ZnCdMg2Te4 (space group Cm) / DFT-PBEsol / minimum optical phonon frequency ω_min at the Γ point (imaginary modes negative) 32.79 cm-1 / average electronic part of the relative permittivity 7.009 / directionally averaged long-wavelength refractive index 2.647
AlIn2BAs4 (space group Amm2), P = 1 GPa / DFT-r2SCAN / minimum optical phonon frequency ω_min at the Γ point (imaginary modes negative) 46.49 cm-1
InAu2Y3 (space group P4/mmm) / DFT-PBEsol / minimum optical phonon frequency ω_min at the Γ point (imaginary modes negative) 47.06 cm-1
Ir2MoTi3 (space group Cmmm), (001) in-plane biaxial strain of +1% / MACE-MPA-0 (machine-learned potential) / minimum optical phonon frequency ω_min at the Γ point (imaginary modes negative) 82.75 cm-1